First-principles data

Zn5(NH3)2(NO3)2(OH)8 (space group C2/m, #12) by HSE06 -> calculated Eg (direct) 5.03 eV